Computed values

KLiTe in #129 was studied in DFT-LDA (remark: doubtful), where its directionally averaged hole effective mass (harmonic mean) equals 0.582 mₑ.